With PBEsol, we obtain for Gd3Cu2AgO6 (space group C2/m) a VRH Poisson's ratio of 0.383, a polycrystalline longitudinal sound velocity of 4.803 km s⁻¹, a vt (polycrystal) of 2.095 km s⁻¹ and a Debye temperature from elastic constants of 279.1 K.
With PET-OMAD-S (machine-learned potential), we obtain for Zn2NH (space group R-3m) an elastic modulus C11 of 207.8 GPa, an elastic modulus C12 of 102.7 GPa, an elastic modulus C13 of 28.83 GPa, an elastic modulus C33 of 62.66 GPa and an elastic modulus C44 of -22.89 GPa.
Calculations on TiIrPtNi (space group Pmmm) with PBEsol (remark: without LO-TO splitting) yield a top zone-centre optical mode of 234 cm-1.
With r2SCAN, we obtain for InAlPSb (space group Cm) a volume of 27.3 Å^3/atom.